Simulation summary

monoclinic HfO<sub>2</sub> (space group P2<sub>1</sub>/c, no. 14), copper in an interstitial position adjacent to a magnesium substitutional on hafnium, charge -1 / r²SCAN / O QTAIM charge (single atom, 3.1 Å from the defect centre, higher-valued of 2 site types there) -1.31 e / Bader charge of one Hf atom 3.1 Å from the defect center 2.63 e / Bader charge of one Hf atom 3.3 Å from the defect center 2.64 e / Bader charge of one Hf atom 3.5 Å from the defect center 2.63 e / Bader charge of one O atom 3.7 Å from the defect center -1.37 e / Bader charge of one Hf atom 3.8 Å from the defect center 2.61 e
diamond (C), substitutional tin adjacent to substitutional boron, charge 0, spin 1/2, about C3v symmetry, nucleus: C with 4 C at 1.51 to 1.56 Å, 4.37 Å from the atom with the most spin, mean of 3 alike / HSE06 / principal ¹³C hyperfine coupling constant of smallest magnitude 2.33 MHz / A(¹³C) principal value (second largest in magnitude) 2.51 MHz / ¹³C hyperfine tensor eigenvalue with the largest absolute value 7.09 MHz / part of the ¹³C hyperfine constant a<sub>iso</sub> due to core-electron spin polarization -1.33 MHz
Sn (space group I4<sub>1</sub>/amd, no. 141), white-tin-type structure, in shear on (010) along [001], other stresses relaxed / r²SCAN / d(Sn–Sn) (most elongated Sn–Sn bond, shear strain γ = 0%) 3.050 Å / d(Sn–Sn) (most elongated Sn–Sn bond, shear strain γ = 1.4%) 3.056 Å / d(Sn–Sn) (most elongated Sn–Sn bond, shear strain γ = 3.5%) 3.064 Å / d(Sn–Sn) (most elongated Sn–Sn bond, shear strain γ = 5.2%) 3.075 Å / d(Sn–Sn) (most elongated Sn–Sn bond, shear strain γ = 6.1%) 3.083 Å / d(Sn–Sn) (most elongated Sn–Sn bond, shear strain γ = 7%) 3.093 Å
pristine GaAs (110) facet, F atom (in F3S, which has no bond to the surface; bonded to S; F-S 1.53 Å) of reacted SF6 (split into F3S (with no bond to the surface) and 3 × F (on Ga)), coverage 0.74 per nm² / r2SCAN ΔSCF on r2SCAN+rVV10 geometries (remark: not checked against measurements; other products may be lower) / initial-state term of ΔE<sub>B</sub>(F 1s) relative to F attached to S in SF<sub>6</sub> gas 1.33 eV
ZnInGaO4 (space group R3m), Be on Zn's site, ordered model, neutral, 1e20 defects/cm³ / r2SCAN + T-matrix and Boltzmann transport (remark: this method missed its lab check; the real, disordered material conducts heat much less well) / ⟨τ<sub>ph</sub>-def⁻¹⟩ at 1.5 THz (mass difference only) 0.34 ns⁻¹ / ⟨τ<sub>ph</sub>-def⁻¹⟩ at 3 THz (mass difference only) 10 ns⁻¹
adsorbate-free Pt(111), reaction AlMe3 → AlMe2* + Me* (dissociative adsorption), 1.07 nm² cell / RPBE//r2SCAN+rVV10 (remark: r2SCAN+rVV10 missed its lab check on barriers; a higher saddle may lie on the way; its electronic state is in doubt; other bonds change too; the saddle covers only a later part of the step) / activation energy from the start of the reaction path 0.03 eV / apparent barrier referenced to separated reactants -1.20 eV
a-GaZnO (Ga:Zn = 5:1), O atom (bonded to 3 Ga; 3.60 Å from the defect) at an O vacancy with one H 4.0 Å away (charge +1; as H on metal; the missing O was bonded to 3 Ga; the metals nearest to the vacant site are Ga at 1.7 Å, Ga at 2.1 Å, Ga at 2.4 Å, Ga at 3.0 Å and Ga at 3.4 Å) / HSE06 on r2SCAN geometries (remark: such values missed their lab check; a learned potential made the glass; includes a lasting rearrangement of the glass) / ¹⁷O NMR quadrupolar coupling parameter C_Q 5.64 MHz
gaseous BMe2(dmae), name: (2-dimethylaminoethoxy)dimethylborane / binary-encounter-Bethe (BEB) theory on Hartree-Fock orbitals with an ωB97M-V threshold (remark: not checked against measurements) / total electron-impact ionization cross section at 70 eV 21.3 Å² / total electron-impact ionization cross section at 100 eV 21.0 Å² / total electron-impact ionization cross section at 200 eV 16.9 Å² / total electron-impact ionization cross section at 500 eV 10.0 Å² / total electron-impact ionization cross section at 1000 eV 6.10 Å²
the aqueous cleavage of the Hf-O bond of HfF3-OSi(OH)3 (a cluster model of a silicate of Hf) by HF, 3 further explicit waters, etchant at 1 mol/L, a path on which the metal first binds the new group / LC-ωPBE-D3(BJ)/SMD//B3LYP-D4 (remark: this method missed its lab check; the change with temperature is unreliable; the metal has fewer neighbors than in many solids, so may react far more easily than its film; the metal may hold too few waters; ωB97M-V's barriers on metals are below measured ones; forms with a further bridge, which can be much lower, were left out) / log10 of the per-bond transition state theory rate in s⁻¹ at 80 °C in 1 M etchant 7.8
gas-phase reaction Cu(acac)2 + SiH<sub>2</sub>I<sub>2</sub> → Cu(acac)I + SiH<sub>2</sub>IOC(CH<sub>3</sub>)(CHC(CH<sub>3</sub>)(O)), acac: acetylacetonate / r2SCAN-D4//ωB97X-D3(BJ) (remark: not checked against measurements) / ΔH<sub>rxn</sub> at 298 K -11.8 kJ/mol
bare Si(100) p(2×2) surface with tilted dimers, C atom (in C8H21N2Si; bonded to N and 3 C; C-N 1.48 Å, C-C 1.53 Å) of reacted SiH2(NHtBu)2 (split into C8H21N2Si (on Si) and H (on Si)), coverage 0.42 per nm² / HSE06 ΔSCF on r2SCAN+rVV10 geometries (remark: not checked against measurements; other products may be lower) / core-level C 1s binding-energy shift (relative to C bonded to N and 3 C in gaseous SiH2(NHtBu)2) 0.16 eV
reaction Ru(CH2CHCHCH2)(PhEt)* → Ru(cyclo[C(CH2CH2)CHCHCHCHCH])(CH2CHCHCH2)* + H* on Ru(10-15) precovered with 5.9 NH per nm², 1.69 nm² cell, PhEt: ethylbenzene / rev-vdW-DF2 (remark: the barrier may be far too high, as the path may not begin at the reactant's lowest pose; the layer rearranges into a higher form than its reference, and a lower one may exist; the search may have missed a lower arrangement of the layer) / d(C–H) at the transition state for the bond being cleaved 1.48 Å / transition-state imaginary-mode wavenumber with immobile slab atoms, sign dropped 793 1/cm / net Bader charge on the adsorbate in the activated complex -0.83 e / ZPE correction to E<sub>a</sub>,fwd -0.19 eV
Ta<sub>3</sub>N<sub>5</sub> glass, reaction Ta-N + H2 → Ta-H + H-N of one molecule with one Ta-N bond, at one 2.2 Å bond picked for a low transition state, with the attacked Ta bonded to 6 N, and the leaving N to 4 Ta at angles of 96°, 98° and 160° to the bond, before the molecule comes / r2SCAN+rVV10 (remark: a learned potential made the glass) / Bader charge on the attacked Ta atom 2.58 e / Bader charge q(N) of the leaving atom -1.54 e
Si-N cleavage reaction in the SiN_x wet etch by aqueous H<sub>3</sub>PO<sub>4</sub> (model cluster SiF<sub>3</sub>-NHSiH<sub>3</sub>), 1 further explicit water, etchant at 1 mol/L, associative path / PBE0-D3(BJ)/SMD//B3LYP-D4 (remark: this method missed its lab check; ωB97M-V's Si-N barriers are far below those from measured etch rates) / Gibbs free energy of activation ΔG‡ at 25 °C for the greatest climb from the reactants or any previously reached minimum 48.2 kJ/mol / log10 of the per-bond transition state theory rate in s⁻¹ at 25 °C in 1 M etchant 4.3
Cl on O's site in amorphous In-Zn oxide (In:Zn = 1:5) / r²SCAN (remark: a learned potential made the glass; not checked against measurements; some sites trap no further electrons; some of its traps are shallow in r2SCAN, and may ionise in a larger cell) / spread (1σ) of the +1/-1 defect transition level over sites 0.47 eV
a-GaZnO (Ga:Zn = 1:5), O atom (bonded to 2 Ga and 1 Zn at 1.86 to 1.92 Å), defect-free, quenched sample 7 / r²SCAN (remark: such values missed their lab check; a learned potential made the glass) / ¹⁷O NMR quadrupolar coupling parameter C_Q 6.15 MHz / asymmetry parameter η of the electric field gradient tensor 0.58
gas-phase reaction Rh(NH<sub>2</sub>)<sub>2</sub>F<sub>4</sub> + NH<sub>3</sub> → Rh(NH<sub>2</sub>)<sub>3</sub>F<sub>3</sub> + HF / ωB97X-D3(BJ) / ΔS‡(298 K, 1 bar), quartet surface, from separated reactants -122.7 J/(mol K) / zero-point energy contribution to the activation enthalpy on the quartet path relative to isolated reactants 0.6 kJ/mol
MoO(OH)Cl<sub>2</sub>* + H* → MoOCl<sub>2</sub>* + H<sub>2</sub>O* step on the (110) facet of tetragonal-phase MoSi<sub>2</sub> with Mo/Si termination / optB88-vdW//rev-vdW-DF2 (remark: the same calculation in rev-vdW-DF2 missed its lab check; the saddle is only one stage's, and another may be higher; DFT didn't follow the whole path) / activation energy E<sub>a</sub> (reference: reactants adsorbed separately) 1.47 eV
SiO<sub>2</sub>(10-10) face of α-quartz with a vicinal silanol density of 7.6 per nm², reaction O-H* + WF6 → O-WF5* + HF (first ligand exchange), 1.31 nm² cell / rev-vdW-DF2//r2SCAN+rVV10 (remark: r2SCAN+rVV10 missed its lab check on barriers) / forward reaction barrier from the adsorbed state 0.68 eV / apparent barrier referenced to separated reactants 0.44 eV / backward barrier from the adsorbed products 0.08 eV / overall activation energy, largest rise from any state to a later one, with desorption included 0.68 eV
a-InZnO (In:Zn = 5:1), O atom (neighbours In at 2.10 Å (which has 5 O), In at 2.16 Å (6 O), In at 2.23 Å (6 O), In at 2.38 Å (6 O)), defect-free, quenched sample 7, rearranged to a lower form, 1 eV broadening, energy scale calibrated to ZnO's measured peak / LAK with a full core hole on r2SCAN geometries (remark: not checked against measurements; a learned potential made the glass) / maximum cross-section σ<sub>max</sub> of the 1st of 3 O K-edge absorption peaks 0.93 Mb / σ<sub>peak</sub> (O K-edge, 2nd of 3 peaks) 0.85 Mb / O K-edge XANES peak cross-section (peak 3 of 3) 0.51 Mb
gas-phase protolysis transition state [SnCl<sub>4</sub>···CH<sub>3</sub>C(O)OH]‡ leading to Sn(CH<sub>3</sub>C(O)O)Cl<sub>3</sub> + HCl, singlet path / ωB97X-D3(BJ) / magnitude of the imaginary vibrational frequency 51 1/cm / Hirshfeld charge of the first reactant fragment 0.05 e
amorphous Si<sub>3</sub>N<sub>4</sub> substrate covered with NH<sub>2</sub> at 4.3 per nm² and NH at 4.3 per nm², etch step (*N)2SiF2 + HF(g) → (*N)SiF3 + *NH (HF breaking the Si-N back bond; once the site has reacted with 1 HF), at the Si that starts bonded to F at 1.59, F at 1.61, N at 1.73 and N at 1.75 Å, whose 1.73 Å bond breaks, 1.16 nm² cell / r2SCAN+rVV10 (remark: not checked against measurements; a proton is already shared or passed in the adsorbed state; one patch of a glass that a learned potential made; one site of one small amorphous model; the surface is metastable, as it has a lower form) / initial-state adsorption energy E<sub>ad</sub> (negative for binding) -0.74 eV
polar orthorhombic (Pca21) HfO2 with Be on 3.12% of the cation sites and compensating vacancies on 1.56% of the O sites, (111) film at +2% biaxial strain, one quasi-random Hf31BeO63 cell, uniform polarization reversal with oxygen crossing the cation planes, through Pbcm / LDA (remark: the same calculation in r2SCAN+rVV10 missed its lab check; real films switch at far lower fields) / intrinsic switching field from the maximum slope of the energy path, forward 20.3 MV/cm / intrinsic switching field from the maximum slope of the energy path, backward 19.6 MV/cm
RuAl (CsCl prototype), Σ5 (210)[001] symmetric tilt GB, Mn on Al site, substituting for Al 2.1 Å from the boundary plane, one solute atom per 1.19 nm² / r²SCAN (remark: not checked against measurements) / segregation energy from substitutional solution in the RuAl bulk (negative when the solute is bound) 0.01 eV